First-principles data

formula & space group & case & functional & remark & electron affinity [eV] \\
\hline
Al$_{2}$BAs$_{3}$ & - & thin film exposing the (010) face, approximately 11 Å thick, indexed in the ordered unit cell, with P on the outermost As sites & r²SCAN+D3(BJ) & - & 3.96 \\
SrSiO3 & Pna21 & (010) surface, 11.3 Å film & HSE12s & - & 1.24 \\
VSe2 & R3m & sheet, 1 layer & HISS & - & 5.63 \\
Ba2CN2Br2 & C2/m & (010) surface, 11.5 Å film & HSEsol & - & 1.31 \\
ordered GeSe$_{0.5}$Te$_{0.5}$ & Pmc2$_{1}$ & nanosheet, 1 monolayer & HSE12 & - & 3.18 \\
MgMn$_{2}$O$_{8}$ (magnesium manganese oxide) & P$\bar{3}$m1 & nanosheet, 3L & r²SCAN+rVV10 & - & 6.83 \\
Ga2Al3N5 & C2/m & (001) surface, 9.2 Å film & r2SCAN & - & 2.85 \\
InAlBP3 & Imm2 & (010) surface, 3.7 Å film & HSEsol & - & 3.61 \\
ScSbTe & Pnma & (001) facet, 14.5 Å thick film & HSE06 & - & 4.25 \\
K2NaScF6 & I4/m & (100) surface, 8.9 Å film & optPBE-vdW & - & 2.35 \\
MoTe$_{2}$ (molybdenum telluride) & - & Cr$_\text{Mo}$ defect in a sheet, 1 out of 12 & HSE06 & - & 3.83 \\
SnBe$_{2}$SiP$_{4}$ & I$\bar{4}$ & (100) facet, 5.2 Å thick film & HISS & - & 4.46 \\
Na2PdH4 & I4/mmm & (100) surface, 13.1 Å film & HSE06 & - & 3.12 \\
MgHgTe2 & I-42d & (110) surface, 6.8 Å film & N12 & - & 3.50 \\
Cd$_{4}$MgSe$_{2}$Te$_{3}$ & R3m & (11$\bar{2}$0) facet, 6.7 Å thick film & HSE06 & - & 3.61 \\
HgAg$_{2}$GeS$_{2}$Se$_{2}$ & Fmm2 & (110) facet, 8.6 Å thick film & r2SCAN & - & 5.04 \\
Na$_{2}$SrO$_{2}$ (sodium strontium oxide) & P$\bar{3}$m1 & (11$\bar{2}$0) facet, 11.2 Å thick film & r2SCAN & - & 1.34 \\
ordered HfS$_{1.5}$Se$_{0.5}$ & Pm & nanosheet, 1 monolayer & HISS+SOC & - & 4.93 \\
SrWO$_{4}$ (strontium tungsten oxide) & Cmc2$_{1}$ & (110) facet, 11.2 Å thick film & optB88-vdW & doubtful: the cells may differ in a second way, such as a distortion that only some of them made, so their differences needn't come from the stated change & 3.08 \\
In$_{3}$BAs$_{2}$Sb$_{2}$ & Cm & (010) facet, 8.4 Å thick film & r2SCAN & - & 3.99 \\
ordered MoSe$_{1.8}$Te$_{0.2}$ & Cm & nanosheet, 1 monolayer & rev-vdW-DF2 & doubtful & 4.11 \\
Tl2PtCl5Br & I4mm & (100) surface, 10.4 Å film & r2SCAN & - & 5.39 \\
Cd$_{2}$GeSe$_{4}$ & I$\bar{4}$2m & (101) facet, 15.7 Å thick film & HSE06 & - & 4.08 \\
BeZn4Se3Te2 & Imm2 & (100) surface, 6.1 Å film & LDA & - & 4.10 \\
Zn3SSeTe(100) surface & Imm2 & slab thickness = 4.0 Å & r2SCAN & - & 3.08 \\
Ba$_{2}$HgSbBi & Cmc2$_{1}$ & (100) facet, 4.9 Å thick film & PBEsol & - & 1.74 \\
ZnSnSbBi & - & (11-20) film, about 9 Å thick (on the ordered crystal's own axes), with As for the outermost Bi & LDA & - & 4.55 \\
ordered Ba$_{0.5}$Ca$_{0.5}$As & P$\bar{6}$m2 & (11$\bar{2}$0) facet, 9.5 Å thick film & HSE06 & - & 2.53 \\
Al$_{2}$BP$_{2}$As & I$\bar{4}$m2 & (100) facet, 3.6 Å thick film & r2SCAN & - & 3.43 \\
CsCNSe & Pnma & (010) facet, 6.3 Å thick film & WC & - & 1.08 \\
ordered Sc$_{0.2}$In$_{0.8}$N & I4/m & (100) facet, 14.6 Å thick film & PBEsol & - & 4.33 \\
ordered In$_{0.5}$Ga$_{0.5}$As & P$\bar{4}$m2 & (100) facet, 14.5 Å thick film & AM05 & - & 4.07 \\